removal of one iodine atom from an isolated SiH2BrI molecule to leave SiH2Br
functional: CCSD(T)//ωB97X-D3(BJ)
remark: not checked against measurements
bond dissociation energy at 0 K: 3.08 eV

clean (111) surface of copper, (cyclopentadienyl)tris(dimethylamido)hafnium adsorbed on a full inhibitor layer of acetylacetone (enol) (bound by Hacac → C5H7O2* + ½ H2; 2.7 per nm²), less one molecule per cell,, lateral cell area 1.48 nm², under 10 Pa of gas
functional: transition-state theory on r²SCAN+rVV10
remark: not checked against measurements; with estimated vibrations
log10 of the equilibrium fractional coverage by the intact molecule, ignoring reactions (250 °C): -5.2

the gas-phase reaction Al(CH3CH(CH2)CH3)2F → Al(CH3CH(CH2)CH3)F + CH3CH(CH2)CH3
functional: CCSD(T)//PBE0-D3(BJ)
remark: not checked against measurements
reaction enthalpy at 298 K: 329.4 kJ/mol

Mo3Si thermal ALD (substrate: Si-terminated Mo3Si(110), first pulse: Mo(N(CH3)2)4, second pulse: SiH3N(CH3)2), doses: 10 Pa for 2 s then 100 Pa for 10 s, with 5 s purges
functional: a mean-field microkinetic model on optB88-vdW//rev-vdW-DF2 (worse than guessing on published processes)
remark: this model missed its lab check; growth from the precursor alone may be false; the model has no sink for the precursor's carbon, so any that stays limits growth; saturation is unsure, as dense layers rebuild the surface; no growth of Mo3Si, with solid C favoured; that may be false, as this functional puts deposition too far uphill; the precursor alone deposits more if its residues can form a compound; not yet steady
net Mo growth per cycle (100 °C): 0.058 atoms/nm²
net Si growth per cycle (100 °C): 0.12 atoms/nm²

α-quartz SiO2 (space group P3_221), K interstitial (K_i), total spin moment of 1 μB in the 0 charge state and 0 μB in the -1 charge state, with a metastable structure in the -1 charge state
functional: r2SCAN
remark: one charge is never the lowest (negative U); from an extrapolated curve; such values missed their lab check
relaxation energy (charge -1, from the geometry of charge 0): 1.30 eV
Huang Rhys factor (charge -1, from the geometry of charge 0): 39

w-AlN, antisite N on the Al sublattice (N_Al), spin-polarized, total moment 0 μB at charge state +2 and 1 μB at charge state +1
functional: HISS
remark: this method missed its lab check
transition level above valence band (+2/+1): 1.62 eV
transition level below conduction band (+2/+1): 4.99 eV

monoclinic ZrO2 (space group P21/c), Cr on Zr's site, net spin 2 μB at charge 0 and 3 μB at charge -1
functional: HISS
remark: the host also self-traps holes; such barriers missed their lab check, and real ones can be far lower
classical capture barrier from the configuration-coordinate curves (hole capture at charge -1): 0.08 eV
Marcus capture barrier (hole capture at charge -1): 0.02 eV

reaction Rh(hfac)* → Rh* + hfac* on Rh(211), hfac: hexafluoroacetylacetonate
functional: optB88-vdW//rev-vdW-DF2
remark: the same calculation in rev-vdW-DF2 missed its lab check; the barrier may be too low, as DFT didn't follow the whole path; the saddle is mainly another motion than the bond's breaking
activation barrier from the adsorbed reactant: 0.70 eV

CH3NH(ads) on CoSi2(110) with Co/Si termination
functional: rev-vdW-DF2
shortest bond from adsorbate N to surface Si: 1.93 Å
C-H bond length within the adsorbate: 1.10 Å
C-N bond length within the adsorbate: 1.48 Å
N-H bond length within the adsorbate: 1.03 Å

amorphous MoO3 with 4.1 OH per nm² (a model of molybdenum's native oxide) versus amorphous Si3N4 with 4.3 NH2 and 4.3 NH per nm², initial uptake of bis(acetylacetonato)dioxomolybdenum with no inhibitor, precursor pressure of 10 Pa
functional: transition-state theory on optB88-vdW//r²SCAN+rVV10 (no better than guessing on published processes)
remark: r2SCAN+rVV10 missed its lab check on sticking probabilities; first steps on ideal surfaces, not a film's selectivity; one patch of a glass that a learned potential made; the slab has a lower form; this approach missed its lab check on selectivity; uptake on Si3N4 may be too low; uptake on oxidised Mo is rough
log10 of the uptake rate on oxidised Mo over that on Si3N4 (150 °C): 0.1

alpha-GeTe (space group R3m), Sc on Ge's site
functional: DD-RSH-CAM
distance from the Sc atom to its nearest neighbour, Te (charge +1): 2.92 Å
displacement of the Sc atom from the lattice site (charge +1): 0.33 Å

electron-induced loss of a singly charged fluorine cation from gas-phase BiF3 leaving neutral BiF2 and 2 free electrons
functional: ωB97M-V//ωB97X-D3(BJ)
remark: not checked against measurements
thermochemical threshold energy at 0 K: 21.80 eV

pristine cobalt (0001) substrate, surface Co atom (bonded to 9 Co, and to O of the adsorbate; 0.1 Å above the adsorbate-free surface's top heavy atom; one of 6 alike) beside reacted O2 (split into 2 × O (on Co)), adsorbed at an areal density of 1.19/nm²
functional: r²SCAN+rVV10
remark: other products may be lower
shortest bond length Co-Co: 2.40 Å
longest bond length Co-Co: 2.57 Å
bond length Co-O (to the adsorbate): 1.85 Å

isolated neutral Ne–Cl atom pair, collision: head-on, energy: CM frame, electronic state: lowest found
functional: scalar-relativistic PBE0
remark: not checked against measurements
distance of closest approach (at 1 eV): 1.970 Å
distance of closest approach (at 3 eV): 1.692 Å
distance of closest approach (at 10 eV): 1.364 Å
distance of closest approach (at 30 eV): 1.050 Å
distance of closest approach (at 100 eV): 0.783 Å
distance of closest approach (at 300 eV): 0.582 Å

mitrofanovite Pt3Te4 (space group R-3m), r2SCAN structure
functional: r²SCAN+SOC
remark: without dispersion, so weakly bound layers or chains may lie too far apart
mean Fermi velocity: 6.74 ×10⁵ m/s

decomposition of adsorbed CCHCH2CCCHCHC to adsorbed CCHCH2CC and adsorbed CHCHC on the Ru(0001) surface
functional: rev-vdW-DF2
remark: not checked against measurements
reaction energy (each species adsorbed separately): 0.17 eV